DFT results

formula, space group, case, method, remark, result
Co3PtAl4, Im-3m, -, DFT-PBEsol, -, formation energy from the elements -0.7 eV/atom
In2Po5, -, "zinc atom occupying an indium lattice site in a sheet, substitution level 1/10", r2SCAN+D3(BJ), doubtful, total spin moment per cell 0.499 μ_B; highest spin moment of any atom 0.074 μ_B
Sr2Au6AgZn, C2/m, "neutral hydrogen at an interstitial site, calculated in a cell of 30 atoms", DFT-HSE06, -, electronic DOS in a window of about ±0.4 eV centered on the Fermi energy 0.284 states/eV per atom
Ti5Ru4Al, P4/mmm, -, PET-MAD-S 1.6 (machine-learned potential), -, formation energy from the elements -0.7 eV/atom
CsScS2, P6_3/mmc, "(11-20) slab, 5.7 Å thick film", HISS, -, computed E_g (direct) 3.057 eV
Cs2RhF4Cl2, I4/mmm, "(100) slab, 3.5 Å thick film", HSE03, -, CBM depth below vacuum 5.2 eV
HfBiTe, R-3m, "atomically thin sheet, 3-layer-thick film", rev-vdW-DF2, -, electronic DOS in a window of about ±0.2 eV centered on the Fermi energy 0.457 states/eV per atom
NbGeTe4, Cmc2_1, -, DFT-r2SCAN, -, computed bandgap 0.0 eV
ScInAl, P-6m2, "(11-20) slab, 13.9 Å thick film", DFT-PBEsol, -, computed bandgap 0.0 eV
CsAuTe2Se, C2/c, -, TPSS, -, hole effective mass (harmonic mean over directions) 0.859 m0
ordered Hf0.5Ti0.5N, P6_3/mmc, -, rev-vdW-DF2, -, electronic DOS in a window of about ±0.2 eV centered on the Fermi energy 0.072 states/eV per atom
ordered LiGaSTe0.5Se0.5, P1, -, DFT-HSE06, -, LiGaSTe–LiGaSSe mixing energy (Cc endmembers as reference) 5.223 meV per atom
Mn3Co3Si2, R3m, "(11-20) slab, 5.9 Å thick film", HSE03, -, computed bandgap 0.0 eV
HfTi3N, Amm2, -, DFT-HSE06, -, computed bandgap 0.0 eV
Y3ScAg2, P4/mmm, "(110) slab, 7.5 Å thick film", mBEEF, -, electronic DOS in a window of about ±0.2 eV centered on the Fermi energy 1.200 states/eV per atom
Au3Sb2, Pbam, -, DFT-PBEsol, -, formation energy from the elements 0.1 eV/atom
Ta5CrC6, P-1, "neutral C vacancy (next to 1 Cr and 5 Ta), 36-atom cell", DFT-HSE06, -, electronic DOS in a window of about ±0.4 eV centered on the Fermi energy 0.234 states/eV per atom; electron spin polarization in an energy window around E_F 1.00 %; total spin moment per cell 7.338 μ_B; highest spin moment of any atom 2.554 μ_B
Ag5PO4Te, P4/nmm, "bismuth atom occupying a tellurium lattice site, substitution level 1/4", DFT-r2SCAN, -, energy of substitution 1.0 eV
HfW3Mo4N8, Pm, "C substituting for N (site 2 of 8), 1 in 16", HSE12, -, electronic DOS in a window of about ±0.4 eV centered on the Fermi energy 0.230 states/eV per atom
BaPbI, R-3m, "atomically thin sheet, 2-layer-thick film", HSE03, doubtful, work function Φ 4.6 eV
zinc-blende BeS, F-43m, "Rh substituting for Be, 1 in 27", SCAN+rVV10, -, total spin moment per cell 3 μ_B; highest spin moment of any atom 1.669 μ_B
ordered Sn0.25Ge0.75S0.5Se0.5, R3m, "(11-20) slab, 7.8 Å thick film", DFT (LDA), -, computed E_g (direct) 0.886 eV
InGaAl4As6, Cm, -, GFN1-xTB (tight binding), -, InAl2As3–GaAl2As3 mixing energy (Imm2 endmembers as reference) -17.27 meV per atom
Pd8Au2Te, C2/m, "(100) slab, 13.7 Å thick film", PET-MAD-S 1.6 (machine-learned potential), -, surface energy γ 1.6 J/m^2